Simulation summary

[PBEsol (partly with r2SCAN force constants) + T-matrix and Boltzmann transport] α-Al2O3 in R-3c, Cr on Al's site, neutral, 3 unpaired electrons, 1e20 defects/cm³ (remark: the same calculation in r2SCAN missed its lab check; leaves out scattering by the defect's spin or reorientation): avg. phonon-defect relaxation rate 1/τ_def (f = 2 THz) = 0.14 ns⁻¹, avg. phonon-defect relaxation rate 1/τ_def (f = 3 THz) = 0.75 ns⁻¹, avg. phonon-defect relaxation rate 1/τ_def (f = 4 THz) = 2.6 ns⁻¹, avg. phonon-defect relaxation rate 1/τ_def (f = 6 THz) = 22 ns⁻¹, avg. phonon-defect relaxation rate 1/τ_def (f = 8 THz) = 39 ns⁻¹, avg. phonon-defect relaxation rate 1/τ_def (f = 12 THz) = 42 ns⁻¹
[r2SCAN + T-matrix and Boltzmann transport] 4H-SiC, Pt_C center, 4H polytype, quasi-cubic (k) C site, charge +2, no free-carrier scattering, 1e20 defects/cm³ (remark: this method missed its lab check on dopants that give free carriers; the defect's scattering is probably a little low): avg. phonon-defect relaxation rate 1/τ_def (f = 2 THz) = 95 ns⁻¹, avg. phonon-defect relaxation rate 1/τ_def (f = 3 THz) = 560 ns⁻¹, avg. phonon-defect relaxation rate 1/τ_def (f = 4 THz) = 100 ns⁻¹, avg. phonon-defect relaxation rate 1/τ_def (f = 6 THz) = 47 ns⁻¹, avg. phonon-defect relaxation rate 1/τ_def (f = 8 THz) = 110 ns⁻¹, avg. phonon-defect relaxation rate 1/τ_def (f = 12 THz) = 150 ns⁻¹